crystal	case	method	remark	atomic moment of palladium by Hirshfeld analysis [μ_B]	N↑ − N↓ [μ_B]
single-atom Pd on a suspended graphene monolayer with a 21.8° misorientation tilt grain boundary built from pentagons and heptagons	at the top of the penetration barrier	r2SCAN+rVV10	the spin state depends on the k-mesh	0.24	1.96